Computed values

Task: estimate the DFT-r2SCAN result for Zr₃Rh₂In₃ in #189.
Answer: mean Bader charge (Zr) 1.53 e, mean Bader charge (Rh) -1.63 e and mean Bader charge (In) -0.44 e